DFT results

SevenNet-0+D3(BJ) (machine-learned potential) gives BiAs7O12 (P1) an atomic volume of 15.4 A^3/atom. LDA gives Sr2Pt3ZnSb4 (strontium platinum zinc antimonide) (P-4m2) a computed bandgap of 0.00 eV. PBEsol predicts that ZnPb4S4Se (R3m) (remark: doubtful: the gap is so narrow that the bands may be crossed or inverted) has a computed minimum direct band gap of 0.247 eV. r2SCAN predicts that Cd4S2SeTe (I-42m) has an effective mass of electrons of 0.11 mₑ. TM gives Ag5SbO4Te (P4/nmm) (remark: doubtful: it includes the strain energy of another functional's geometry) a heat of formation of -0.47 eV per atom. LDA predicts that LuGaO3 (lutetium gallium oxide) (Imma) has an effective mass of electrons of 0.39 mₑ. MACE-MPA-0 (machine-learned potential) predicts that intermetallic MnNi2Li (Fm-3m) (with the lattice vectors of MnPd2Li) has a longitudinal sound velocity vl (polycrystalline) of 3.662 km/s, a polycrystalline shear wave velocity of 2.172 km/s and a θD^el of 294.6 K. r2SCAN gives AlGa4NAs4 (R3m) a unit cell dimension a of 3.843 angstrom, a lattice constant c of 47.26 angstrom, a density ρ of 5.105 g/cm^3 and a nearest-neighbor distance averaged over all atoms of 2.293 angstrom.